1. CoPd₂Pt₆ (P6̄m2): DFT-r2SCAN n(Co 3d) per atom summed over filled states 7.6, Co 3d-band center vs. E_F (occupied states) -3.05 eV, n(Pd 4d) per atom summed over filled states 9.3, Pd 4d-band center vs. E_F (occupied states) -2.60 eV, n(Pt 5d) per atom summed over filled states 8.9, Pt 5d-band center vs. E_F (occupied states) -3.40 eV
2. C4H6N4O2 (Cmcm): r²SCAN with spin–orbit coupling spin-orbit-induced spin splitting in the valence band 0.00 meV, α (VB spin splitting) 0.00 eV Å, energy separation of the spin-split conduction bands 0.00 meV, spin-splitting parameter α of the conduction band 0.00 eV Å